Calculated properties

[MACE-MPA-0 (machine-learned potential)] MgZn3O4 [#8], ε_biax = -2.4% in the (100) plane (remark: without LO-TO splitting): maximum zone-center phonon frequency (no LO-TO splitting) = 534 cm-1